First-principles data

HSE06 on r²SCAN geometries predicts that Sn-doped InAlP2 (P-4m2, 6.25% of In sites substituted, 6.8×10²⁰ cm⁻³) (ordered alloy, periodic array of neutral dopants, at the undoped r2SCAN lattice, no spin-orbit coupling) (remark: not checked against measurements; its carriers are neither clearly free nor bound) has a calculated majority-channel Sn s gap-level centroid, E − E_VBM of 2.15 eV, a calculated onset of the majority-spin Sn s-derived gap state above the VBM of 2.12 eV, a calculated top of the majority-spin Sn s level in the gap above the valence band edge of 2.23 eV, a fractional occupation of the majority-spin Sn s level within the gap of 100 % and a Sn-projected weight of the majority-spin Sn s level within the bandgap of 30 %.